Simulation summary

At the LAK on r²SCAN geometries level, an O atom (bonded to 2 In and 2 Zn; 3.87 Å from the defect) at an O vacancy (charge +2; the missing O was bonded to 1 In, 1 Ga and 1 Zn; nearest metals In at 2.2 Å, Ga at 2.5 Å, Zn at 2.7 Å, Zn at 2.7 Å and In at 3.5 Å) in amorphous indium gallium zinc oxide with an atomic ratio of In:Ga:Zn = 3:2:1 (remark: such values missed their lab check; a learned potential made the glass) shows a nuclear quadrupole coupling constant C_Q of ¹⁷O of -2.93 MHz.

At the HSE06 on r²SCAN geometries level, an O atom (bonded to 2 In and 1 Ga; 3.39 Å from the defect) at an O vacancy (charge +2; the missing O was bonded to 1 In and 2 Ga; nearest metals In at 1.9 Å, Ga at 2.5 Å, Ga at 2.6 Å, Ga at 3.0 Å and Ga at 3.3 Å) in amorphous indium gallium zinc oxide with an atomic ratio of In:Ga:Zn = 2:3:1 (remark: such values missed their lab check; a learned potential made the glass) shows a nuclear quadrupole coupling constant C_Q of ¹⁷O of 5.89 MHz.

According to HSE06 on r²SCAN geometries, an O atom (bonded to 3 In and 1 Zn; 2.59 Å from the defect) at interstitial H (charge -1; as H on metal; nearest metals In at 1.9 Å, In at 2.5 Å, In at 2.5 Å, Zn at 2.5 Å and Ga at 2.7 Å) in amorphous indium gallium zinc oxide with an atomic ratio of In:Ga:Zn = 2:1:3 (remark: such values missed their lab check; a learned potential made the glass; usually not the lowest form at this charge) has a nuclear quadrupole coupling constant C_Q of ¹⁷O of 1.48 MHz.

At the r2SCAN level, an O atom (bonded to 1 In, 2 Ga and 1 Zn; 2.58 Å from the defect) at an O vacancy holding one H (charge +1; as H on metal; the missing O was bonded to 1 In, 2 Ga and 1 Zn; nearest metals Ga at 1.8 Å, Zn at 2.1 Å, Ga at 2.3 Å, In at 2.4 Å and Ga at 3.5 Å) in amorphous indium gallium zinc oxide with an atomic ratio of In:Ga:Zn = 1:4:1 (remark: such values missed their lab check; a learned potential made the glass) shows a nuclear quadrupole coupling constant C_Q of ¹⁷O of -2.74 MHz and an asymmetry parameter η of the electric field gradient tensor of 0.61.

At the LAK on r²SCAN geometries level, an O atom (of a hydroxyl; neighbours Ga at 1.86 Å (which has 4 O), Zn at 1.95 Å (4 O); H at 0.973 Å; 0.97 Å from the defect) at interstitial H (charge +1; as a hydroxyl; nearest metals Ga at 2.4 Å, Zn at 2.6 Å, Zn at 2.9 Å, Ga at 3.2 Å and Zn at 3.2 Å) in amorphous Ga-Zn oxide (Ga:Zn = 1:1) (remark: such values missed their lab check; a learned potential made the glass; includes a lasting rearrangement of the glass) shows a nuclear quadrupole coupling constant C_Q of ¹⁷O of 7.01 MHz and an asymmetry parameter η of the electric field gradient tensor of 0.88.

At the r2SCAN level, an O atom (bonded to 2 Ga at 1.79 Å) in a-Ga-Zn-O (cation ratio Ga:Zn = 2:1) (defect-free, quenched sample 7) (remark: such values missed their lab check; a learned potential made the glass) shows a nuclear quadrupole coupling constant C_Q of ¹⁷O of -5.15 MHz and an asymmetry parameter η of the electric field gradient tensor of 0.65.

According to LAK on r²SCAN geometries, an O atom (bonded to 1 In and 2 Ga; 3.97 Å from the defect) at an O vacancy (charge +2; the missing O was bonded to 2 In and 1 Ga; nearest metals Ga at 2.1 Å, In at 2.2 Å, In at 2.4 Å, Ga at 2.9 Å and Ga at 3.4 Å) in a-In-Ga-O (cation ratio In:Ga = 1:2) (remark: such values missed their lab check; a learned potential made the glass) has a nuclear quadrupole coupling constant C_Q of ¹⁷O of 4.35 MHz.

At the LAK on r²SCAN geometries level, an O atom (bonded to 3 In; 1.58 Å from the defect) at interstitial H (charge +1; as a hydroxyl; nearest metals Ga at 2.3 Å, Ga at 2.6 Å, In at 2.7 Å, Ga at 2.8 Å and In at 3.0 Å) in amorphous indium gallium zinc oxide with an atomic ratio of In:Ga:Zn = 1:2:1 (remark: such values missed their lab check; a learned potential made the glass; the sign means little, as η is near 1) shows a nuclear quadrupole coupling constant C_Q of ¹⁷O of -2.25 MHz.